- ZrSi₂(010) (Cmcm)/CsPbBr₃(100) (Pm3̄m) interface: r2SCAN+rVV10 with HSE06 band edges (remark: this method failed a lab check: a barrier's change between two metals on one substrate) EF − Ev at the interface 0.758 eV
- ZnCdGe₂P₄ (I4̄): HSE06 with spin-orbit coupling where it matters, at 300 K HSE06 electron DOS mass 0.43 mₑ
- bilayer with SrFI on top of phosphorene: r2SCAN+rVV10 interface binding energy 12.2 meV/Å^2, interlayer separation 3.70 Å, interface dipole barrier -0.108 eV
- film of YGa₂(0001) (P6/mmm) on 6H SiC(0001)B: r2SCAN+rVV10 minimum atom–atom distance between film and substrate 2.31 Å, potential step due to the interface dipole -1.65 eV
- Hg0.25Zn0.75S/ZnS0.875Se0.125 on ZnS0.9375Se0.0625(001): HSE06 with spin–orbit coupling conduction-band offset (ZnS₀.₈₇₅Se₀.₁₂₅ minus Hg₀.₂₅Zn₀.₇₅S) 0.754 eV, valence-band offset (Hg₀.₂₅Zn₀.₇₅S minus ZnS₀.₈₇₅Se₀.₁₂₅) 0.119 eV, calculated Eg(Hg₀.₂₅Zn₀.₇₅S) 2.30 eV, calculated Eg(ZnS₀.₈₇₅Se₀.₁₂₅) 3.18 eV
- Fm-3m Ar(110) on P3121 GeO2(10-10): r2SCAN+rVV10 with HSE06 band edges conduction-band offset (Ar minus GeO₂) 3.36 eV
- Hg₃S₂Cl₂(100) (I2₁3)/Ge(100) (Fd3̄m) heterojunction: r2SCAN+rVV10 with HSE06 band edges valence-band offset (Hg₃S₂Cl₂ minus Ge) -2.86 eV, conduction-band offset (Hg₃S₂Cl₂ minus Ge) -0.455 eV
- RuAl(110)/YF₃(010) stack: r2SCAN+rVV10 (remark: this method failed a lab check: a work of adhesion's change between two substrates) reversible work per unit area to separate the interface into two free surfaces 0.500 J/m^2, min(W_sep, 2γ_metal) 0.502 J/m^2, Young–Dupré contact angle 144 degrees